DFT results

When an In atom (with a share of the trapped electrons; neighbours O at 2.03, 2.16 and 2.19 Å; nearest metal Zn at 2.69 Å; 1.64 Å from the defect) at an O vacancy with one H 3.5 Å away (charge -1; as H on metal; the missing O was bonded to 2 In and 1 Zn; the metals nearest to the vacant site are In at 1.6 Å, Zn at 1.7 Å, Zn at 1.8 Å, In at 3.6 Å and Zn at 4.0 Å) in amorphous multicomponent oxide with In, Ga and Zn cations in a mole ratio of 2:1:2 is calculated with LAK ΔSCF on r2SCAN geometries (remark: not checked against measurements; a learned potential made the glass; metals trap two of the electrons, and in HSE06 such forms are almost never as stable as charge +1; without the cell's charged background, about 0.2 eV higher per unit of positive charge), the ΔBE(In 3d) relative to the In mean in the defect-free film is 0.04 eV.